Simulation summary

r2SCAN meta-GGA predicts that an O atom (bonded to 3 In and 1 Ga; 3.66 Å from the defect) at two interstitial H from a split H2 (charge 0; as one H on metal and a hydroxyl; the metals nearest to either H are Zn at 1.9 Å, In at 1.9 Å, Ga at 2.4 Å, In at 2.5 Å and Zn at 3.2 Å) in reduced-density amorphous InGaZnO₄ (ρ = 4.75 g cm⁻³) (remark: not checked against measurements; a learned potential made the glass; with the core hole its sign may differ) has an initial-state contribution to the O 1s binding energy shift from the average over O atoms in the defect-free film of -0.17 eV and a defect-induced initial-state shift in the O 1s binding energy of the same atom of 0.17 eV.
r2SCAN meta-GGA predicts that an O atom (bonded to 4 In; to 3 In without the defect; 3.70 Å from the defect) at interstitial H (charge -1; as H on metal; nearest metals In at 1.8 Å, In at 2.1 Å, In at 2.3 Å, In at 2.8 Å and In at 3.5 Å) in a-InGaO (In:Ga = 3:1) (remark: not checked against measurements; a learned potential made the glass; usually not the lowest form at this charge; without the cell's charged background, about 0.2 eV higher per unit of positive charge; with the core hole its sign may differ) has an initial-state contribution to the O 1s binding energy shift from the average over O atoms in the defect-free film of -0.15 eV and a defect-induced initial-state shift in the O 1s binding energy of the same atom of 0.13 eV.
r2SCAN meta-GGA predicts that an O atom (bonded to 1 In and 2 Ga; 3.33 Å from the defect) at interstitial H (charge +1; as a hydroxyl; nearest metals Ga at 2.4 Å, Ga at 2.5 Å, In at 2.6 Å, Ga at 2.9 Å and In at 3.3 Å) in a-InGaO (In:Ga = 1:2) (remark: not checked against measurements; a learned potential made the glass; includes a lasting rearrangement of the glass; without the cell's charged background, about 0.2 eV higher per unit of positive charge; with the core hole its sign may differ) has an initial-state contribution to the O 1s binding energy shift from the average over O atoms in the defect-free film of -0.15 eV and a defect-induced initial-state shift in the O 1s binding energy of the same atom of -0.07 eV.
r2SCAN meta-GGA gives an O atom (bonded to 2 Ga and 1 Zn; 3.14 Å from the defect) at an O vacancy holding one H (charge -1; as H on metal; the missing O was bonded to 2 Ga and 1 Zn; nearest metals Ga at 1.7 Å, Zn at 2.0 Å, Ga at 2.5 Å, Zn at 3.0 Å and Ga at 3.1 Å) in a-GaZnO (Ga:Zn = 2:1) (remark: not checked against measurements; a learned potential made the glass; metals trap two of the electrons; without the cell's charged background, about 0.2 eV higher per unit of positive charge; with the core hole its sign may differ) an initial-state contribution to the O 1s binding energy shift from the average over O atoms in the defect-free film of 0.22 eV and a defect-induced initial-state shift in the O 1s binding energy of the same atom of 0.28 eV.
r2SCAN meta-GGA predicts that an O atom (bonded to 1 Ga and 3 Zn; to 1 Ga and 2 Zn without the defect; 2.42 Å from the defect) at an O vacancy (charge +2; the missing O was bonded to 2 Ga and 2 Zn; nearest metals Zn at 2.1 Å, Ga at 2.2 Å, Ga at 2.5 Å, Zn at 2.6 Å and Zn at 3.1 Å) in a-GaZnO (Ga:Zn = 1:2) (remark: not checked against measurements; a learned potential made the glass; includes a lasting rearrangement of the glass; without the cell's charged background, about 0.2 eV higher per unit of positive charge; with the core hole its sign may differ) has an initial-state contribution to the O 1s binding energy shift from the average over O atoms in the defect-free film of 0.42 eV and a defect-induced initial-state shift in the O 1s binding energy of the same atom of 0.50 eV.
r2SCAN meta-GGA predicts that an O atom (bonded to 2 Ga and 1 Zn; 3.77 Å from the defect) at interstitial H (charge +1; as a hydroxyl; nearest metals Ga at 2.4 Å, Ga at 2.5 Å, Ga at 2.5 Å, Zn at 3.0 Å and Ga at 3.1 Å) in a-GaZnO (Ga:Zn = 5:1) (remark: not checked against measurements; a learned potential made the glass; without the cell's charged background, about 0.2 eV higher per unit of positive charge; with the core hole its sign may differ) has an initial-state contribution to the O 1s binding energy shift from the average over O atoms in the defect-free film of 0.01 eV and a defect-induced initial-state shift in the O 1s binding energy of the same atom of 0.07 eV.
r2SCAN meta-GGA gives an O atom (bonded to 3 Ga; 3.65 Å from the defect) at an O vacancy (charge +2; the missing O was bonded to 2 Ga and 1 Zn; nearest metals Ga at 2.0 Å, Ga at 2.4 Å, Zn at 2.7 Å, Ga at 3.5 Å and Ga at 3.7 Å) in amorphous Ga-Zn oxide (Ga:Zn = 1:1) (remark: not checked against measurements; a learned potential made the glass; without the cell's charged background, about 0.2 eV higher per unit of positive charge; with the core hole its sign may differ) an initial-state contribution to the O 1s binding energy shift from the average over O atoms in the defect-free film of 0.16 eV and a defect-induced initial-state shift in the O 1s binding energy of the same atom of 0.10 eV.
r2SCAN meta-GGA predicts that an O atom (bonded to 3 In and 1 Zn; 3.15 Å from the defect) at an O vacancy (charge +2; the missing O was bonded to 3 In and 1 Zn; nearest metals In at 2.3 Å, In at 2.4 Å, In at 2.7 Å, Zn at 2.8 Å and Zn at 3.2 Å) in amorphous In-Zn oxide (In:Zn = 1:5) (remark: not checked against measurements; a learned potential made the glass; without the cell's charged background, about 0.2 eV higher per unit of positive charge; with the core hole its sign may differ) has an initial-state contribution to the O 1s binding energy shift from the average over O atoms in the defect-free film of 0.32 eV and a defect-induced initial-state shift in the O 1s binding energy of the same atom of 0.20 eV.
r2SCAN meta-GGA gives an O atom (bonded to 3 Ga; 3.25 Å from the defect) at interstitial H (charge +1; as a hydroxyl; nearest metals Ga at 2.4 Å, Ga at 2.5 Å, Ga at 2.8 Å, Ga at 3.0 Å and Ga at 3.1 Å) in Ga₂O₃ in the amorphous state (remark: not checked against measurements; a learned potential made the glass; includes a lasting rearrangement of the glass; without the cell's charged background, about 0.2 eV higher per unit of positive charge; with the core hole its sign may differ) an initial-state contribution to the O 1s binding energy shift from the average over O atoms in the defect-free film of 0.25 eV and a defect-induced initial-state shift in the O 1s binding energy of the same atom of 0.14 eV.
r2SCAN meta-GGA predicts that an O atom (bonded to 2 Ga and 2 Zn; to 2 Ga and 1 Zn without the defect; 3.19 Å from the defect) at interstitial H (charge +1; as a hydroxyl; nearest metals Ga at 2.4 Å, Ga at 2.5 Å, Zn at 2.6 Å, Zn at 2.7 Å and Ga at 2.9 Å) in amorphous mixed oxide of indium, gallium and zinc in the atomic proportions 1:3:6 (remark: not checked against measurements; a learned potential made the glass; without the cell's charged background, about 0.2 eV higher per unit of positive charge; with the core hole its sign may differ) has an initial-state contribution to the O 1s binding energy shift from the average over O atoms in the defect-free film of 0.14 eV and a defect-induced initial-state shift in the O 1s binding energy of the same atom of 0.02 eV.
r2SCAN meta-GGA predicts that an O atom (bonded to 2 In and 1 Zn; 3.98 Å from the defect) at an O vacancy with one H 3.1 Å away (charge -1; as H on metal; the missing O was bonded to 3 In; the metals nearest to the vacant site are In at 1.5 Å, In at 2.1 Å, In at 2.4 Å, Zn at 2.4 Å and In at 3.6 Å) in a-InZnO (In:Zn = 2:1) (remark: not checked against measurements; a learned potential made the glass; it may ionize in a larger cell; metals trap two of the electrons, and in HSE06 such forms are almost never as stable as charge +1; includes a lasting rearrangement of the glass; without the cell's charged background, about 0.2 eV higher per unit of positive charge; with the core hole its sign may differ) has an initial-state contribution to the O 1s binding energy shift from the average over O atoms in the defect-free film of -0.41 eV and a defect-induced initial-state shift in the O 1s binding energy of the same atom of 0.06 eV.
r2SCAN meta-GGA gives an O atom (bonded to 3 In and 1 Ga; 2.87 Å from the defect) at an O vacancy (charge +2; the missing O was bonded to 1 In and 2 Ga; nearest metals Ga at 2.4 Å, In at 2.5 Å, Ga at 3.4 Å, In at 3.4 Å and Ga at 3.4 Å) in amorphous In-Ga-Zn oxide (In:Ga:Zn = 2:3:1) (remark: not checked against measurements; a learned potential made the glass; includes a lasting rearrangement of the glass; without the cell's charged background, about 0.2 eV higher per unit of positive charge; with the core hole its sign may differ) an initial-state contribution to the O 1s binding energy shift from the average over O atoms in the defect-free film of 0.33 eV and a defect-induced initial-state shift in the O 1s binding energy of the same atom of 0.07 eV.
r2SCAN meta-GGA gives an O atom (bonded to 1 In, 1 Ga and 1 Zn; 3.15 Å from the defect) at interstitial H (charge -1; as H on metal; nearest metals Ga at 1.6 Å, Zn at 2.7 Å, Ga at 3.1 Å, Ga at 3.2 Å and Zn at 3.3 Å) in amorphous In-Ga-Zn oxide (In:Ga:Zn = 1:4:1) (remark: not checked against measurements; a learned potential made the glass; usually not the lowest form at this charge; without the cell's charged background, about 0.2 eV higher per unit of positive charge; with the core hole its sign may differ) an initial-state contribution to the O 1s binding energy shift from the average over O atoms in the defect-free film of 0.02 eV and a defect-induced initial-state shift in the O 1s binding energy of the same atom of -0.02 eV.
r2SCAN meta-GGA gives an O atom (bonded to 2 In and 2 Zn; 2.68 Å from the defect) at an O vacancy holding two H (charge +2; as one H on metal and a hydroxyl; the missing O was bonded to 3 In; nearest metals In at 2.0 Å, In at 2.1 Å, In at 2.3 Å, Zn at 3.4 Å and In at 3.6 Å) in a-InZnO (In:Zn = 5:1) (remark: not checked against measurements; a learned potential made the glass; without the cell's charged background, about 0.2 eV higher per unit of positive charge; with the core hole its sign may differ) an initial-state contribution to the O 1s binding energy shift from the average over O atoms in the defect-free film of -0.02 eV and a defect-induced initial-state shift in the O 1s binding energy of the same atom of 0.11 eV.
r2SCAN meta-GGA gives an O atom (bonded to 1 In and 2 Zn; 3.15 Å from the defect) at interstitial H (charge -1; as a hydroxyl; nearest metals Zn at 2.5 Å, Zn at 2.6 Å, Zn at 2.6 Å, In at 2.7 Å and In at 2.7 Å) in a-InZnO (In:Zn = 1:2) (remark: not checked against measurements; a learned potential made the glass; it may ionize in a larger cell; metals trap two of the electrons, and in HSE06 such forms are almost never as stable as charge +1; includes a lasting rearrangement of the glass; without the cell's charged background, about 0.2 eV higher per unit of positive charge; with the core hole its sign may differ) an initial-state contribution to the O 1s binding energy shift from the average over O atoms in the defect-free film of -0.06 eV and a defect-induced initial-state shift in the O 1s binding energy of the same atom of -0.04 eV.
r2SCAN meta-GGA predicts that an O atom (bonded to 4 Zn; 2.99 Å from the defect) at interstitial H (charge -1; as H on metal; nearest metals Zn at 1.6 Å, In at 1.9 Å, Zn at 2.7 Å, Zn at 3.0 Å and Zn at 3.1 Å) in a-InZnO (In:Zn = 1:3) (remark: not checked against measurements; a learned potential made the glass; usually not the lowest form at this charge; without the cell's charged background, about 0.2 eV higher per unit of positive charge; with the core hole its sign may differ) has an initial-state contribution to the O 1s binding energy shift from the average over O atoms in the defect-free film of 0.12 eV and a defect-induced initial-state shift in the O 1s binding energy of the same atom of 0.11 eV.